Calculated properties

Task: estimate the PBEsol ΔSCF on r²SCAN+rVV10 geometries result for a C atom (bonded to H and 2 C; one of 3 alike) of intact adsorbed pyridine on dehydrated amorphous SiO₂ surface exposing strained silicon atoms and bearing 1.4 free OH groups per square nanometer (adsorbed at a surface density of 0.69 × 10¹⁴ per cm²) (remark: not checked against measurements; one small patch, and a learned potential made the glass; the surface is metastable, as it has a lower form; less sure, as electrons probably drifted into a level that the hole pulls down).
Answer: C 1s core-level shift with respect to C with H and 2 C neighbors in free pyridine, mean over 3 such atoms 1.10 eV